Computed values

AgCaAs (P6$_{3}$/mmc, #194) by r2SCAN meta-GGA => mean Bader charge (Ca) 1.46 e, mean Bader charge (Ag) -0.28 e, mean Bader charge (As) -1.18 e
Ag2SiF7 (C2/c) by r2SCAN+rVV10 => mean Bader charge (Ag) 1.08 e, mean Bader charge (Si) 3.42 e, mean Bader charge (F) -0.80 e